{"formula": "ordered PbHf0.5Ti0.5O3", "sg": "Pmm2, No. 25", "xc": "PBEsol", "remark": "doubtful", "distance from O to its farthest first-shell neighbor [Å]": 2.240}
{"formula": "antiperovskite Cr3GaN", "case": "+1.5% axial strain in the [111] direction", "xc": "TPSS", "density of electronic states g(E) within roughly 0.2 eV on either side of the Fermi level [states/eV per atom]": 1.015}